First-principles data

The etch step *Hf + *OH + HCl(g) + H2O(g) → *Hf-Cl + H2O(g) + H2O(g) (HCl turning OH into H2O, with H2O as the proton's relay) on hydroxylated monoclinic HfO2(001) with a bridging OH coverage of 7.6 per nm² (periodic surface cell, 1.06 nm² in area) was studied in HSE06-D3(BJ)//r2SCAN+rVV10 (remark: not checked against measurements; a better way to the gas may need less), where its total desorption energy of both gaseous products equals 1.90 eV.